We ran r2SCAN meta-GGA on the iron gallium silicide FeGa₂Si (space group P6₃/mmc, #194) (-1.2% isotropic strain within the (0001) plane) and found that its strain component in the direction normal to (0001) is 0.664 %. We ran r2SCAN meta-GGA on 4H-metallic silver (space group P6₃/mmc, #194) (-2% isotropic strain within the (0001) plane) and found that its strain component in the direction normal to (0001) is 1.762 %. We ran r2SCAN meta-GGA on PdPt2Bi2 (space group R-3m) (-2% biaxial strain in the (0001) plane) and found that its strain component in the direction normal to (0001) is 2.499 %. When the barium bismuth aluminum oxide BaBi₂Al₂O₇ (space group R32, #155) (+0.75% isotropic strain within the (0001) plane) is calculated with HSE06 hybrid DFT, the strain component in the direction normal to (0001) is -0.459 %.